Calculated properties

1. Si(110) with a monolayer of H (one on each outermost Si atom), etch step (*Si)(*SiH)2SiH + F2(g) → (*SiH)2SiHF + *SiF (F2 breaking the Si-Si back bond), 1.25 nm² supercell: HSE06-D3(BJ)//r²SCAN+rVV10 (remark: its k-points omit Γ, so the gap may be too wide) theoretical energy gap E_g of the thin slab with its surface states prior to the reaction 2.51 eV, highest occupied level of the slab relative to the vacuum level before reaction -5.54 eV, vacuum-referenced lowest unoccupied eigenvalue of the slab prior to the step -3.03 eV, theoretical E_LUMO − E_HOMO of the reacted thin slab (surface states counted, any gas product removed) 2.52 eV, vacuum-referenced energy of the slab's highest occupied state after reaction and desorption of any volatile product -5.80 eV, lowest unoccupied eigenvalue of the reacted slab, referenced to the vacuum level, with no gas-phase products present -3.28 eV